Formula & Space group & Case & Functional & Mean distance to the nearest neighbour [Å] & Distance between the film's outermost nuclei [Å] & Shortest distance between two atoms [Å] \\
\hline
RuNi4 & Immm & (010) slab, 3.5 Å thick & GGA-PBEsol & 2.395 & 1.781 & 2.382 \\